Simulation summary

crystal & system & functional & remark & quadrupole coupling C_Q of ¹¹⁵In [MHz] & field-gradient asymmetry η \\
\hline
low-density amorphous InGaZnO$_4$ (4.75 g/cm³) & In atom (bonded to 5 O; 3.56 Å from the defect) at an O vacancy holding one H (charge +1; as H on metal; the missing O was bonded to 1 In, 1 Ga and 1 Zn; nearest metals In at 2.0 Å, Zn at 2.0 Å, Ga at 3.4 Å, In at 3.6 Å and Zn at 4.1 Å) & r2SCAN meta-GGA & such values missed their lab check, which had only other elements; a learned potential made the glass; the sign means little, as η is near 1 & 107 & 0.90 \\